DFT-PBEsol run on HgCdPdEu (F-43m, no. 216), on the lattice of EuPdCdZn finished: total magnetic moment per atom = 1.7 μB/atom
DFT-PBEsol run on Ga4FeMnO8 (F-43m, no. 216), -1.2% uniaxial strain along [110] (remark: not the ground state) finished: total magnetic moment per atom = 0.6 μB/atom
DFT-PBE run on Cr4AlCuS8 (F-43m, no. 216), at 6 GPa finished: total magnetic moment per atom = 0.9 μB/atom
DFT-PBE run on Cr2As (P4/nmm, no. 129), +2% biaxial strain in the (001) plane (remark: doubtful) finished: total magnetic moment per atom = 0.0 μB/atom
DFT-PBEsol run on K2NiF4-type VSr2O4 finished: total magnetic moment per atom = 0.1 μB/atom
DFT-HSE06 run on Zr2CoNaCl11 (C2/m, no. 12) finished: total magnetic moment per atom = 0.2 μB/atom
DFT (LDA) run on Pt6FeMn (P4/mmm, no. 123), on the lattice of MnFeNi6 finished: total magnetic moment per atom = 0.0 μB/atom
DFT-PBEsol run on TaNb2VO8 (Cmm2, no. 35), -1.5% biaxial strain in the (001) plane, other dimensions held finished: total magnetic moment per atom = 0.3 μB/atom
DFT-PBE run on NiPdPtFe3 (Amm2, no. 38), -0.8% uniaxial strain along [100] finished: total magnetic moment per atom = 1.6 μB/atom
DFT-PBEsol run on inverse trirutile WCr2O6 (P42/mnm, no. 136), spins ferromagnetic finished: total magnetic moment per atom = 0.7 μB/atom
DFT-PBE run on In6MoTa (P4/mmm, no. 123), +1% biaxial strain in the (100) plane finished: total magnetic moment per atom = 0.1 μB/atom
TPSS run on Ni (Fm-3m, no. 225), spins ferromagnetic finished: total magnetic moment per atom = 0.6 μB/atom; vs experimental value: Ni (Fm-3m): saturation moment per atom 0.6 μB (bulk value)